DFT results

When tetrakis(dimethylamido)hafnium adsorbed on a full inhibitor layer of aniline (bound by aniline → C6H6N* + ½ H2; 3.7 per nm²), less one molecule per cell, on clean Cu(110) (1.08 nm² cell, gas at 10 Pa) is calculated with transition-state theory on rev-vdW-DF2//r²SCAN+rVV10 (remark: not checked against measurements; with estimated vibrations), the log10(θ) at adsorption-desorption equilibrium for the intact molecule, 250 °C, reactions ignored is -8.5.
We ran transition-state theory on HSE06-D3(BJ)//r²SCAN+rVV10 on the reaction Mo(C6H6)(C6H6·H)* + H2 → MoH(C6H6)* + C6H6·H2 on methylated amorphous SiO2 (a model of SiOCH), with 2.8 Si-CH3 and 1.4 OH per nm², carrying the product of O-H* + Mo(C6H6)2 → O-Mo(C6H6)(C6H6·H)* (1.45 nm² cell, gas at 10 Pa) (remark: not checked against measurements; a lower path may exist; one patch of a glass that a learned potential made; the slab may have a lower form; with estimated vibrations) and found that its log10 of the surface reaction rate constant relative to the adsorbed state, k in s⁻¹, T = 250 °C is 1.8.
When the reaction MoCl5 → MoCl4* + Cl* at a full inhibitor layer of bis(dimethylamino)dimethylsilane (bound by SiMe2(NMe2)2 + H* → SiC4H12N* + C2H7N; 1.7 per nm²), less one molecule per cell, on non-crystalline HfO2 with 6.7 surface OH groups per square nanometer (1.19 nm² cell) is calculated with r²SCAN+rVV10 (remark: not checked against measurements; in the adsorbed product the ligand only bridges to the surface; one patch of a glass that a learned potential made), the reaction energy with the products still adsorbed, referenced to the separated reactants is -2.29 eV.
We ran transition-state theory on rev-vdW-DF2//r²SCAN+rVV10 on the reaction [C6H5N]H* + ZnEt2 → [C6H5N]ZnEt* + C2H6 (ZnEt2 = diethylzinc) at a full inhibitor layer of aniline (bound by aniline → C6H6N* + ½ H2; 4.5 per nm²), less one molecule per cell, on clean TiN (100) facet (1.78 nm² cell, gas at 10 Pa) (remark: not checked against measurements; its electronic state is in doubt; with estimated vibrations) and found that its Arrhenius Ea of the reaction from the adsorbed state at 250 °C is 1.66 eV, its log10 of the surface reaction rate constant relative to the adsorbed state, k in s⁻¹, T = 250 °C is -2.7, its base-10 logarithm of the reverse rate coefficient in s⁻¹ at 250 °C is -10.1, its Arrhenius activation energy for desorption of the gaseous product at 250 °C is 0.19 eV and its 250 °C desorption rate constant of the gaseous product, as log10(k/s⁻¹) is 11.5.
We ran transition-state theory on optB88-vdW//r²SCAN+rVV10 on the reaction Hf(NMe2)4 → Hf(NMe2)3* + NMe2* (Hf(NMe2)4 = tetrakis(dimethylamido)hafnium) at a full inhibitor layer of 1-hexene (bound by BuCHCH2 → C6H11* + ½ H2; 4.4 per nm²), less one molecule per cell, on clean Ru(0001) (1.57 nm² cell, gas at 10 Pa) (remark: not checked against measurements; a structure isn't fully relaxed; from a constrained structure, not a true saddle; the final products' energy is unknown; the inhibitors move aside, over an unknown barrier; with estimated vibrations) and found that its lg(r_net / s⁻¹) per site, competing pathways excluded, T = 150 °C is -25.1, its lg(r_net / s⁻¹) per site, competing pathways excluded, T = 250 °C is -21.4 and its lg(r_net / s⁻¹) per site, competing pathways excluded, T = 350 °C is -19.0.
We ran optB88-vdW//r²SCAN+rVV10 on the reaction Ru(dmpd)* + H2 → RuH(dmpd)* + H* (with that H on an atom that held the fragment) on amorphous WO3 with 4.1 OH per nm² (a model of tungsten's native oxide), carrying the product of O-H* + Ru(dmpd)2 → O-Ru(dmpd)* + Hdmpd (1.46 nm² cell) (remark: not checked against measurements; an unconfirmed saddle; one patch of a glass that a learned potential made; the path was followed in a higher electronic state; the precursor's own reaction is doubtful) and found that its reaction barrier from the adsorbed state is 1.49 eV and its transition-state energy relative to the separated reactants is 1.08 eV.
When the reaction Hf(NEtMe)4 → Hf(NEtMe)3* + NEtMe* (Hf(NEtMe)4 = tetrakis(ethylmethylamido)hafnium) at a full inhibitor layer of aniline (bound by aniline → C6H6N* + ½ H2; 2.7 per nm²) on clean W(110) (1.48 nm² cell, gas at 10 Pa) is calculated with transition-state theory on optB88-vdW//r²SCAN+rVV10 (remark: not checked against measurements; from a constrained structure, not a true saddle; the final products' energy is unknown; the inhibitors move aside, over an unknown barrier; with estimated vibrations), the lg(r_net / s⁻¹) per site, competing pathways excluded, T = 150 °C is -32.9, the lg(r_net / s⁻¹) per site, competing pathways excluded, T = 250 °C is -28.0 and the lg(r_net / s⁻¹) per site, competing pathways excluded, T = 350 °C is -24.6.
When the reaction O-H* + MoF6 → O-MoF5* + HF at a full inhibitor layer of acetic acid (bound by AcOH + OH* → C2H3O2* + H2O; 5.4 per nm²) on non-crystalline Al2O3 with 7.2 surface OH groups per square nanometer (1.11 nm² cell, gas at 10 Pa) is calculated with transition-state theory on r²SCAN+rVV10 (remark: not checked against measurements; from a constrained structure, not a true saddle; one patch of a glass that a learned potential made; the constraint may raise the top; the inhibitors move aside, over an unknown barrier; the reference layer relaxed to a lower form; the slab has a lower form; the true top may be higher; with estimated vibrations), the lg(r_net / s⁻¹) per site, competing pathways excluded, T = 250 °C is -22.5, the lg(r_net / s⁻¹) per site, competing pathways excluded, T = 400 °C is -17.7 and the lg(r_net / s⁻¹) per site, competing pathways excluded, T = 550 °C is -14.6.